Simulation summary

crystal & system & theory & distance between the central Sn and the leaving O [Å] & imaginary-mode frequency ν$_{i}$ (magnitude) [1/cm] \\
\hline
TS3 (Sn(OH)$_{3}$-OSn(OH)$_{3}$ + H$_{3}$PO$_{4}$, Sn–O cleavage path, SnO$_{2}$ cluster model, aq.) & no further explicit waters, etchant at 1 mol/L, a path on which the metal first binds the new group; at this point: Sn-O breaks & B3LYP-D4/C-PCM & 2.191 & 59 \\